compound; system; theory; remark; result
bimolecular gas-phase exchange Co(CH2CHCH2)(CO)3 + SiH2Cl2 → CoH(CO)3 + SiHCl2CH2CHCH2; -; transition-state theory with Eckart tunneling on PBE0-D3(BJ)//ωB97X-D3(BJ); "not checked against measurements; part of the path wasn't followed, so the barrier may be higher"; "log10 of the rate constant in cm³ molecule⁻¹ s⁻¹ (100 °C, high-pressure limit) -29.3; log10 of the rate constant in cm³ molecule⁻¹ s⁻¹ (200 °C, high-pressure limit) -26.3; log10 of the rate constant in cm³ molecule⁻¹ s⁻¹ (300 °C, high-pressure limit) -24.3; log10 of the rate constant in cm³ molecule⁻¹ s⁻¹ (400 °C, high-pressure limit) -22.9"
dissociation of adsorbed CHCHCHCHCCHC into adsorbed CCHCHCHCCHC and H on Ru(10-11); -; harmonic transition-state theory on RPBE//rev-vdW-DF2; -; "log10 of the forward rate constant in s⁻¹ (200 °C) 11.8; log10 of the forward rate constant in s⁻¹ (300 °C) 12.1; log10 of the forward rate constant in s⁻¹ (400 °C) 12.3; log10 of the backward rate constant in s⁻¹ (300 °C, per site at unit coverages) 5.3"
HCl adsorbed on a free monolayer of MoSe2; coverage 0.66 per nm², intact; HSE06-D3//r2SCAN+rVV10; not checked against measurements; adsorption energy (negative if bound) -0.24 eV
amorphous HfO2 bearing 6.7 OH groups per square nanometer; "surface Hf atom (bonded to 6 O, and to F of the adsorbate; 3.3 Å below the adsorbate-free surface's top heavy atom) beside intact adsorbed CHF3, surface coverage 0.84 nm⁻²"; HSE06 ΔSCF on r2SCAN+rVV10 geometries; "its lab check passed, but had no case like this; one small patch, and a learned potential made the glass; less sure for a transition metal in a compound"; core-level Hf 4f7/2 binding-energy shift (relative to the substrate's own line) 0.33 eV